DFT results

Crystal & Space group & Theory & Result \\
\hline
ScHfCo10 & Pmmm & r2SCAN & main component V$_{zz}$ of the EFG tensor at Sc 4.59 ×10²¹ V/m²; (V$_{xx}$ − V$_{yy}$)/V$_{zz}$ at the Sc site 0.13; Sc quadrupolar coupling magnitude 24.4 MHz; max. NQR freq. (Sc) 5.22 MHz; main component V$_{zz}$ of the EFG tensor at Hf 27.8 ×10²¹ V/m²; (V$_{xx}$ − V$_{yy}$)/V$_{zz}$ at the Hf site 0.03 \\
UNiGa & P-62m & r2SCAN & main component V$_{zz}$ of the EFG tensor at Ga -2.90 ×10²¹ V/m²; (V$_{xx}$ − V$_{yy}$)/V$_{zz}$ at the Ga site 1; Ga quadrupolar coupling magnitude 12.0 MHz; max. NQR freq. (Ga) 6.93 MHz \\